First-principles data

1 µm of Ga2AsP, doped to 1e15 cm⁻³ | VASP (mBJ) (remark: an upper limit) | log10 of the tunnelling current at breakdown: -20 A/cm²
0.7 µm of Al3InP4, doped to 3e16 cm⁻³ | VASP (mBJ) (remark: an upper limit) | log10 of the tunnelling current at breakdown: -20 A/cm²
1e15 cm⁻³ doped GaP of thickness 1.6 µm | VASP (mBJ) (remark: an upper limit) | log10 of the tunnelling current at breakdown: -20 A/cm²
1e15 cm⁻³ doped AlGaAs2 of thickness 1.6 µm | band-to-band tunnelling in the simulated diode, from HSE06-matched PBE bands (remark: an upper limit) | log10 of the tunnelling current at breakdown: -20 A/cm²